[LAK on r²SCAN geometries] β-phase Ga2O3 (C2/m) at a doping level of 3.2×10²¹ cm⁻³ (Ta substituting for 8.33% of the Ga atoms), dopants: neutral and periodic, site neighbors: 6 O, lattice: undoped r2SCAN, site symmetry: m, SOC: off (remark: not checked against measurements; dopant states pin the Fermi level, so the carrier count is an estimate): average energy of the third-lowest majority-spin Ta-d-derived state in the conduction band, referenced to the valence band maximum = 5.47 eV, bottom of the third-lowest majority-spin Ta d level in the conduction band (above the valence band edge) = 5.42 eV, top of the third-lowest majority-spin Ta d level in the conduction band (above the valence band edge) = 5.62 eV, fractional occupation of the third-lowest majority-channel Ta d state in the conduction band = 0.0 %, share on Ta of the third-lowest majority-spin Ta d level in the conduction band = 73 %